Calculations on CoCuGe2 in Pnnm with DFT (PBE) yield a volume of 14.8 Å³/atom.

Calculations on Al4CoCu in P4/mmm with PET-OMat-S (machine-learned potential) yield an energy of formation of -0.22 eV/atom.

Calculations on Fe2CoPd in P4/mmm (-1% biaxial strain in the (001) plane) with DFT (PBE) yield a net moment of 1.89 μB/atom.

With MACE-MPA-0+D3(BJ) (machine-learned potential), we obtain for AgCu7O4 in P2/m a volume of 13.2 Å³/atom.